Calculations on the (110) MnFe2O4 surface in Imma with r²SCAN+U yield an IP of 4.97 eV.
Calculations on the (10-11) Y3CuGeSe7 surface in P6_3 with r2SCAN yield a surface energy per unit area of 0.60 J m⁻².
With r2SCAN, we obtain for LaMg2H7 in P4_12_12 a H2 release energy of 0.80 eV per molecule and a mass of H2 liberated in step 1 per unit mass of starting material of 2.07 %.
With r2SCAN, we obtain for SrIrSiN in P4/nmm a magnetic moment per atom of 0.00 μ_B/atom.
With r²SCAN+rVV10, we obtain for the (114) CuAuSn surface in I4/mmm an E_vac − E_F of 4.65 eV.
Calculations on Ba3Sn2O7 in I4/mmm with r2SCAN yield an O2 release energy of 6.40 eV per molecule and a mass of O2 liberated in step 1 per unit mass of starting material of 2.1 %.
Calculations on wurtsalt ZnZrN2 in P3m1 with r2SCAN yield a compression modulus of 193 GPa.
With r²SCAN, harmonic, we obtain for Ca2Ti3O8 in C2/m a lowest optical phonon frequency ω_opt(Γ) in r2SCAN (< 0 if imaginary) of 82 cm^-1, a r2SCAN frequency of the highest-lying Γ phonon before the LO-TO correction of 698 cm^-1, an ω_min at cell-doubling q-points (r2SCAN, negative if imaginary) of 66 cm^-1, a r2SCAN imaginary soft-mode frequency (most negative value, 0 if none) of 0 cm^-1, a maximum phonon frequency (r2SCAN) of 756 cm^-1 and an average phonon frequency ⟨ω⟩ calculated with r2SCAN of 371 cm^-1.
Calculations on Sr3B2S6 in C2/c with diffusion Monte Carlo on cohesion (with LDA's fixed nodes) yield a cohesive energy E_coh from diffusion quantum Monte Carlo of 4.78 eV/atom.
With r²SCAN+rVV10, we obtain for Ge8Te7Se in R3m a magnetic moment per atom of 0.00 μ_B/atom.
With PBEsol, we obtain for La3Co in Pnma a formation energy from the elements of -0.09 eV/atom.
With r²SCAN+DMFT at 600 K with a fixed double counting, we obtain for Fe3Ir5 in Cmmm a share of the density of states projected onto magnetic ions at the poorer gap edge in dynamical mean-field theory (0 if there is no gap or a wide band sets it) of 0.00 %.